Calculated properties

formula	space group	case	theory	theoretical band gap E_g [eV]	measured
titanium platinum nickel silicide Ti2PtNiSi2	No. 160	+2.4% strain along the [11-20] axis, no transverse cell relaxation	HSE	1.27	-
zirconium titanium tungsten nitride Zr2Ti2W3N7	No. 160	cell parameters taken from Zr2Ti2Cr3N7	GGA-PBEsol	0.00	-
barium calcium oxide BaCa3O12	No. 5	-	r²SCAN0	5.80	-
C8H18N2O4	No. 12	at p = 3 GPa	DFT-LDA	4.54	-
intermetallic Ca2Rh2Zn	No. 71	-	HSE	0.00	-
Nb7Co6	R-3m	+1.5% uniaxial strain along [11-20], other dimensions held	GGA-PBEsol	0.00	-
cobalt mononitride (CoN)	No. 225	-	MS-PBEl	0.00	-
potassium lanthanum titanium oxide KLaTi2O6	No. 38	-	r²SCANh	3.12	-
intermetallic Ta5In3	No. 65	cell parameters taken from Zr5In3	HSE12s	0.00	-
GdVO4	I41/amd	+1% uniaxial strain along [110]	HSE	4.44	-
hafnium palladium nitride Hf2PdN	No. 63	+3% uniaxial deformation along [100]	BLYP	0.00	-
barium tantalum oxide Ba4Ta2O9	No. 176	at p = 12 GPa	r²SCAN	4.65	-
Lu3Pb7	Cmmm	-	v2-sregTM	0.00	-
tin platinum sulfide SnPtS4	No. 12	-	HSE	1.93	-
NaLiGeTeO6	R3	-2% biaxial strain in the (0001) plane	evGW0@r²SCAN	7.01	-
intermetallic Ni3Fe	No. 139	-	DFT-LDA	0.00	-
wurtzite BP	P63mc	+4.5% shear strain between [1-100] and [11-20]	DFT-LDA	0.40	unstrained BP (zinc blende, F-43m): band gap = 2.0 eV
MoAl2	I4/mmm	on the lattice of CoAl2	HISS	0.00	unstrained MoAl2 (phase not stated): band gap = 0 eV (metallic, no gap)
FePt2Ni	Pmmm	-	PBEsol+DMFT	0.00	-
Hf5Te4	I4/m	+1% biaxial strain in the (001) plane	SCAN	0.00	-
gallium aluminum arsenide GaAlAs2	No. 115	[100]–[001] shear strain: +3.6%	HSE03	1.66	-
NbV3Se6Te2	No. 156	-	rev-vdW-DF2	0.00	-
MgSnSi2O6	No. 148	-	r²SCANh	3.50	-
C14H14N4O6	No. 2	-	r²SCAN+rVV10	2.22	-